Calculated properties

B2 VRu in Pm-3m, cubic by PBEsol+SOC => DOS within ~0.4 eV of EF 1.619 states/eV per atom
PbGe12Si3 in P3m1 by LDA => DOS within ~0.4 eV of EF 0.105 states/eV per atom
ordered HfTe2.5Se0.5 in Pm, monoclinic by BEEF-vdW => DOS within ~0.4 eV of EF 0.282 states/eV per atom, ΔE_mix vs. P21/m HfSe3 and P21/m HfTe3 7.251 meV/atom
ZnYAl4 in P-3m1, trigonal by HSE12s => DOS within ~0.4 eV of EF 0.409 states/eV per atom
CrSe2 in Pa-3, cubic by PBEsol => DOS within ~0.4 eV of EF 0.441 states/eV per atom, spin polarisation near the Fermi level -23.73 %, maximum spin magnetic moment on a single atom 2.367 μ_B
CaMgPb in Pnma, orthorhombic by LDA => DOS within ~0.4 eV of EF 0.200 states/eV per atom
ordered LaAu2Zn1.5Cd0.5 in C222, orthorhombic by WC => DOS within ~0.4 eV of EF 0.538 states/eV per atom
BaYZn4 in C2/m, monoclinic by HSE06 => DOS within ~0.4 eV of EF 0.577 states/eV per atom
Cu4Si in I4/m, tetragonal by LDA => DOS within ~0.4 eV of EF 0.259 states/eV per atom
Rh2NiAl3 in P4/mmm, tetragonal by r2SCAN => DOS within ~0.4 eV of EF 0.371 states/eV per atom
Ca3Hf3Sb2P4 in P-1, triclinic by MS0 => DOS within ~0.4 eV of EF 0.178 states/eV per atom
NbVF6 in I4/mmm, tetragonal, +1.5% (001) biaxial strain by PBEsol => DOS within ~0.4 eV of EF 0.508 states/eV per atom, highest phonon frequency at q = 0 for the cell used in the calculation 548.0 cm-1, maximum spin magnetic moment on a single atom 2.019 μ_B, strain energy Es 5.469 meV/atom, mean in-plane stress σ∥ (positive = tensile) 3.579 GPa
PdNi2AuSn2 in Cmmm, orthorhombic by r2SCAN => DOS within ~0.4 eV of EF 0.548 states/eV per atom, highest phonon frequency at q = 0 for the cell used in the calculation 242.9 cm-1
Ag4AuSn in C2, monoclinic by MS-B86bl => DOS within ~0.4 eV of EF 0.256 states/eV per atom
NaLaVO4 in P4/nmm, tetragonal, [001] axis strained by -2.25%, remaining dimensions unchanged by PBEsol (remark: not the ground state; doubtful: two programs disagree under PBEsol) => DOS within ~0.4 eV of EF 0.519 states/eV per atom, spin polarisation near the Fermi level 46.80 %
Nb5Ga in P2/m, monoclinic by PBEsol => DOS within ~0.4 eV of EF 0.879 states/eV per atom, highest phonon frequency at q = 0 for the cell used in the calculation 243.2 cm-1